Computed values

cubic TiMnRuSn(110) slab (F-43m, No. 216), 8.7 Å thick by GGA-PBEsol → work function 4.42 eV
trigonal CaH12O6Cl2 (P321, No. 150), O-site N (N_{O}) (3-fold site), on 1 of 12 sublattice sites by DD-RSH-CAM (remark: doubtful: the result may have an error that comes from the set-up or the analysis) → largest spin moment on one atom 0.320 μB
hexagonal Cs2AgAuTe2(11-20) slab (P-6m2, No. 187), 4.7 Å thick by GGA-PBEsol → ionization potential 3.74 eV
thortveitite (Sc2Si2O7), Sc-site Ir (Ir_{Sc}), on 1 of 6 sublattice sites by N12 → calculated widest gap near the Fermi level 2.265 eV, calculated gap between filled and empty levels 2.265 eV